Within HSE06, the (110) As4CdSi2Zn surface in I-4 (top layer CdSiAs2, then As, from the bulk band edges) is found to have an electron affinity χ of 3.7 eV.

the (001) Cd4SeTe3 surface in Pmm2 (top layer a half-occupied layer of Cd, then TeSe, from the bulk band edges) was studied in r2SCAN+rVV10, where its electron affinity χ equals 4.4 eV.

Within HSE06, the (001) H7N2O5PV surface in P2_1 (top layer H, then H, N and H, from the bulk band edges) is found to have an electron affinity χ of 0.6 eV.

the (001) Ca7CuO12Pt2 surface in C2 (top layer O, then 2 Ca, from the bulk band edges) was studied in r2SCAN, where its electron affinity χ equals 2.3 eV.

Within HSE06, the (310) AgO7Se2Ta surface in Cmcm (top layer OSe (out of O2Se), then 2 O, a half-occupied layer of Ag, Se, 2 O, O (out of O2Se) and Ta2O2, from the bulk band edges) is found to have an electron affinity χ of 2.6 eV.

The (11-20) surface of ScGaO3 in P63cm (ending in Ga3O5 over O, from the bulk band edges) was studied in r2SCAN, where its electron affinity χ equals 2.9 eV.

Within r2SCAN+rVV10, the (10-2) BiS3Sc surface in P2_1/m (top layer S, then ScS, from the bulk band edges) is found to have an electron affinity χ of 4.2 eV.

Within HSE06, the (10-11) Cu2Mg2P4Sr3 surface in P-3m1 (top layer Cu, then P, Sr, Mg and P, from the bulk band edges) is found to have an electron affinity χ of 2.4 eV.

Within r2SCAN, the (10-17) Ba6Nb4O18Sn surface in R-3m (top layer BaO, then O and Ba, from the bulk band edges) is found to have an electron affinity χ of 1.5 eV.

Within HSE06, the (100) CrLiO6Si2 pyroxene surface in P2_1/c (top layer a half-occupied layer of O, then O, Si, Si, O, 2 O and LiCr, from the bulk band edges) is found to have an electron affinity χ of 3.2 eV.

the (021) GePtSe surface in Pca2_1 (top layer Se, then Pt, a half-occupied layer of Ge, Se, Pt, 2 Ge and Se, from the bulk band edges) was studied in HSE06, where its electron affinity χ equals 4.7 eV.

the (130) O4Sc2Sr surface in Cmcm (top layer SrO, then 2 O, from the bulk band edges) was studied in r2SCAN, where its electron affinity χ equals 1.5 eV.

the (110) HKMnO10P3 surface in C2/c (top layer a half-occupied layer of MnH, then K, from the bulk band edges) was studied in HSE06, where its electron affinity χ equals 4.8 eV.

Within r2SCAN+rVV10, the (20-1) BiGaS6Y2 surface in P2_1/m (top layer S, then Bi, from the bulk band edges) is found to have an electron affinity χ of 4.3 eV.

Within HSE06, the (311) ErPtSb surface in F-43m (top layer a half-occupied layer of Er, then Sb, from the bulk band edges) (remark: 4f levels left out) is found to have an electron affinity χ of 2.5 eV.

Within HSE06, the (013) surface of NbIrS4 in Pmn21 (ending in S over S, NbS (out of Nb2S), half a plane of S, S, IrS (out of IrS2), Nb, S and Ir2S2, from the bulk band edges) is found to have an electron affinity χ of 5.3 eV.